silicon (Fd3̄m, cubic), ordered Pb-for-Si substitution (1 per 16 Si sites), neutral Si₁₅Pb supercell, space group F4̄3m, uniaxial tension along [111], all other stress components relaxed by r2SCAN meta-GGA → shortest Si-Si distance (among the unstrained crystal's neighbours, at the highest stress) 2.37 Å, longest Si-Si distance (among the unstrained crystal's neighbours, at the highest stress) 2.88 Å, shortest Si-Pb distance (among the unstrained crystal's neighbours, at the highest stress) 2.64 Å, longest Si-Pb distance (among the unstrained crystal's neighbours, at the highest stress) 2.80 Å